Simulation summary

Q: What does BEEF-vdW give for Pd5Sn (1 1 0) (space group Cmme, #67) (9.1-Å-thick slab)?
A: The work function is 5.1 eV.